Q: What does r2SCAN+rVV10 give for α-In₂Se₃-type Ga₂SSe₂ QL, atomic order Se-Ga-S-Ga-Se (bottom first) (concerted switching at fixed lattice vectors, initial configuration with the CN = 4 metal below and the CN = 6 metal above, s the path length through all atomic coordinates) (remark: not checked against measurements)?
A: The relative energy ΔE at path coordinate s = 0.32 Å is 3.8 meV per 5-atom cell, the relative energy ΔE at path coordinate s = 0.63 Å is 11.2 meV per 5-atom cell, the relative energy ΔE at path coordinate s = 0.95 Å is 18.2 meV per 5-atom cell, the relative energy ΔE at path coordinate s = 1.27 Å is 21.0 meV per 5-atom cell, the relative energy ΔE at path coordinate s = 1.62 Å is 20.9 meV per 5-atom cell and the relative energy ΔE at path coordinate s = 1.98 Å is 20.9 meV per 5-atom cell.